Calculated properties

[r2SCAN] monoclinic Cu₂SiSe₃ [Cc, no. 9]: hole Fröhlich polaron binding energy = 8 meV, large-polaron binding energy for electrons = 4 meV
[r2SCAN+U+rVV10] (VO)2F4·3H2O [C2/c] (remark: without LO-TO splitting): maximum zone-center phonon frequency (no LO-TO splitting) = 3513 cm-1
[r2SCAN] monoclinic CASN [P2₁, no. 4]: enthalpy of formation = -1.5 eV/atom
[r2SCAN+U] monoclinic Ca₂NiPtO₆ [P2₁/c, no. 14], at 300 K (remark: metallic, and in good metals electrons carry most of the heat; the lattice part leaves out scattering by electrons, so may be too high): κL,a = 3.6 W/m-K, κ_lat (b axis) = 3.9 W/m-K, lattice part of the thermal conductivity along c = 4.0 W/m-K